compound  system  functional  remark  -3/-4 CTL referenced to the 4H-SiC VBM [eV]
missing Si atom near the SiO₂/4H-SiC(11-20) interface  0.7 Å into the 4H-SiC from interface 1, at a site bonded to 3 C + 1 O  TASK  one site in one model; one charge is only metastable; not converged with the cell's size; the same calculation in HSE06 missed its lab check  3.56